Calculated properties

RbBiO₃ (space group #148)
functional: HSE06
calculated energy band gap: 2.54 eV

Ag₂Mg₃Cl₈ (space group #12)
functional: r2SCAN
calculated energy band gap: 3.69 eV

Pr₂MgGe₂ (space group #127)
functional: HSE06
remark: 4f levels left out
calculated energy band gap: 0.00 eV

MnCrTe3 (space group R-3)
functional: HSE06
calculated energy band gap: 0.00 eV

CoZnIn (space group #47)
functional: r2SCAN
calculated energy band gap: 0.00 eV

LiBa₂Si₃ (space group #70)
functional: r2SCAN
calculated energy band gap: 0.22 eV

Y₂CuAg (space group #225)
functional: r2SCAN
calculated energy band gap: 0.00 eV

CaTiTa(PO₄)₃ (space group #161)
functional: HSE06
calculated energy band gap: 2.04 eV